{"compound": "ordered Cs0.5Rb0.5BaP", "space_group": "P-4m2", "method": "HSE06", "direction-averaged hole mass m_h (harmonic mean) [m0]": 1.040}